Computed values

compound, space group, case, method, remark, result
CNNb₂, Cmc2₁, -, r²SCAN, -, ρ(300 K) 24 μΩ cm
AlCTi, P4/nmm, -, WC, -, density of electronic states g(E) within roughly 0.2 eV on either side of the Fermi level 0.487 states/eV per atom
MnPt₅, Cmmm, -, vdW-DF, doubtful: it includes the strain energy of another functional's geometry, formation energy per atom -0.2 eV/atom
H₆MnNa₃, R3̄, "(112̄0) biaxial strain, ε = -2.4%", r²SCAN+rVV10, -, largest local spin magnetic moment μ_spin 1.665 μB; E(ε) − E(0) 2.907 meV/atom; avg. in-plane stress (+ = tension) -1.877 GPa
Ag₅Cu₂, C2/m, -, PET-OMat-S (machine-learned potential), -, Hill shear modulus 21.91 GPa; modulus of elasticity (Hill average) 61.12 GPa; ν_VRH 0.395; longitudinal wave speed cL in a polycrystal 3.593 km s⁻¹; isotropic aggregate VS 1.497 km s⁻¹; Debye temperature from elastic wave velocities 199.4 K
Ba₂F₆Pb, Immm, "(010) biaxial strain, ε = +1.6%", SevenNet-l3i5+D3(BJ) (machine-learned potential), without LO-TO splitting, highest-frequency Γ mode without LO–TO splitting 301 cm⁻¹
CdMnO₂Se₂Sr₂, Cm, -, r²SCAN, -, D_calc 4.974 g/cm^3; mean nearest-neighbour distance 2.273 angstrom; a-axis lattice constant 7.103 angstrom; b lattice parameter 4.104 angstrom; c lattice constant 12.20 angstrom; interaxial angle β in the conventional cell 90.07 deg
HfSeTe, P3m1, "+3% (0001) biaxial strain, out-of-plane dimension fixed", r²SCAN+rVV10, -, computed band gap Eg 0.5 eV